Calculations on CsNa2As [R3m] with DFT (r2SCAN) yield an energy difference ΔE with respect to the Pmmn phase of 27.22 meV/atom.